First-principles data

Experiment gives GeO2 (P3121) a density of 4.23 g/cm³ (hexagonal, 298 K) and a cohesive energy of 4.9094 eV per atom (hexagonal, 0 K).
Task: estimate the r²SCAN result for alpha-quartz GeO2 (P3121).
Answer: D_calc 4.26 g/cm3 and cohesive energy Ec 4.95 eV/atom